Simulation summary

compound, symmetry, case, functional, volume [Å³ per atom]
strontium calcium titanium oxide SrCaTi2O6, No. 121, under biaxial strain of -1.2% in the (001) plane, rigid-ion Morse (force field), 11.6